Calculations on BeSi2N2Br4 [P21, No. 4] with r²SCAN yield a net magnetic moment μ of 0.0 μ_B/atom.